Simulation summary

ferromagnetic Ni(100) with one Ni atom at a depth of 1.7 Å replaced by Br, Br displaced from the lattice site after relaxation; RPBE on rescaled rev-vdW-DF2 geometries (remark: the same calculation in rev-vdW-DF2 missed its lab check on pure metals; metastable, as the impurity lies over 1 eV lower away from the site); substitution energy with Br referenced to HBr(g) − ½ H₂(g) and Ni to ferromagnetic bulk Ni: 3.05 eV; E_segr from a like site at 5.2 Å depth to this site (negative if exothermic): -0.12 eV
substitutional Mo at the Ti site 0.2 Å below the Si/Ti-terminated Ti₅Si₃(0001) surface; rev-vdW-DF2 (remark: this method missed its lab check on pure metals); Mo-for-Ti substitution energy vs. solid molybdenum and titanium: 0.61 eV; E_segr from a like site at 5.1 Å depth to this site (negative if exothermic): -0.14 eV
Rh in place of one Ta atom 1.3 Å below the Al-terminated Al3Ta(110) surface; r²SCAN+rVV10 on rescaled rev-vdW-DF2 geometries (remark: the same calculation in rev-vdW-DF2 missed its lab check on pure metals); Rh-for-Ta substitution energy vs. solid rhodium and tantalum: -0.14 eV; E_segr from a like site at 4.0 Å depth to this site (negative if exothermic): 0.13 eV
Pd in place of one Nb atom 1.2 Å below the Si-terminated NbSi2(10-12) surface; rev-vdW-DF2 (remark: this method missed its lab check on pure metals); Pd-for-Nb substitution energy vs. solid palladium and niobium: 0.46 eV; E_segr from a like site at 4.1 Å depth to this site (negative if exothermic): -1.27 eV
substitutional Zr impurity at a lattice site 0.3 Å beneath the (101̄1) surface of Ru; rev-vdW-DF2 (remark: this method missed its lab check on pure metals); Zr-for-Ru substitution energy vs. solid zirconium and ruthenium: -1.51 eV; E_segr from a like site at 4.4 Å depth to this site (negative if exothermic): -1.09 eV
Pt substituting for Ta in amorphous Ta₄N, avg. over sites; RPBE on r²SCAN geometries (remark: not checked against measurements; a learned potential made the glass); energy of substitution with Pt and Ta chemical potentials taken from the bulk elements: -0.25 eV
substitutional Zr at the Ti site 3.1 Å below the Si/Ti-terminated TiSi(210) surface, b shortest, a longest axis (b < c < a); r²SCAN+rVV10 on rescaled rev-vdW-DF2 geometries (remark: the same calculation in rev-vdW-DF2 missed its lab check on pure metals); Zr-for-Ti substitution energy vs. solid zirconium and titanium: -0.13 eV; E_segr from a like site at 5.1 Å depth to this site (negative if exothermic): -0.10 eV
Pd_Mo defect 4.6 Å beneath the Si-terminated hexagonal MoSi₂(101̄1) surface; rev-vdW-DF2 (remark: this method missed its lab check on pure metals); Pd-for-Mo substitution energy vs. solid palladium and molybdenum: 1.34 eV
Ti substituting for Ta in amorphous Ni₅₀Ta₅₀, avg. over sites; RPBE on r²SCAN geometries (remark: not checked against measurements; a learned potential made the glass; only 2 sites gave a value); energy of substitution with Ti and Ta chemical potentials taken from the bulk elements: -0.34 eV
substitutional Pd at the Si site 4.4 Å below the Co/Si-terminated CoSi(100) surface; RPBE on rescaled rev-vdW-DF2 geometries (remark: the same calculation in rev-vdW-DF2 missed its lab check on pure metals; the clean slab may be magnetic); Pd-for-Si substitution energy vs. solid palladium and silicon: 2.10 eV
Si-terminated tetragonal WSi₂(112) with one W atom 5.1 Å below the surface replaced by H, H relaxed to one side of the vacancy, including the energy of vacancy formation; RPBE on rescaled rev-vdW-DF2 geometries (remark: the same calculation in rev-vdW-DF2 missed its lab check on pure metals); substitution energy E_sub, H on W site, μ_H = ½ μ(H₂, gas), μ_W = μ(bulk W): 3.37 eV
Ge substituting for Ti in amorphous TiSi, avg. over sites; RPBE on r²SCAN geometries (remark: not checked against measurements; a learned potential made the glass); energy of substitution with Ge and Ti chemical potentials taken from the bulk elements: 1.44 eV